At the HSE06 hybrid DFT level, YMg2Cu9 in P63/mmc (r2SCAN structure) shows a mean Fermi velocity vF of 6.90 ×10⁵ m/s.